Calculated properties

formula; space group; system; functional; computed bandgap [eV]
WAg12 intermetallic; Im-3, No. 204; -; HSE03; 0.0
C4H11NO2; P2_1/c, No. 14; under 4.5 GPa; HSE06+D3(BJ); 7.1